First-principles data

We ran optB88-vdW//rev-vdW-DF2 on the reaction Mo((CH3)3CN)2* → Mo(CH3C(CH2)(CH3)N)((CH3)3CN)* + H* on Mo/Si-terminated tetragonal MoSi2(110) (remark: the same calculation in rev-vdW-DF2 missed its lab check) and found that its forward activation barrier from the adsorbed reactant is 1.62 eV.
We ran HSE06 on the Hf_Si–Al_Si pair in low quartz (O2Si) (charge 0, spin 1/2, about C1 symmetry, nucleus: Al with 4 O at 1.68 to 1.79 Å, part of the defect, 1.79 Å from the atom with the most spin) (remark: HSE06, which gave the structure, may spread the hole too far) and found that its aluminum-27 nuclear quadrupole coupling eQV_zz/h is 14.7 MHz, its η is 0.63, its Voronoi spin population of the atom is -0.012 electrons, its integrated s spin density inside the atomic PAW sphere is -0.003 electrons, its atomic p spin population ρp (PAW sphere) is -0.007 electrons and its Nd↑ − Nd↓ in the atom's PAW sphere is -0.003 electrons.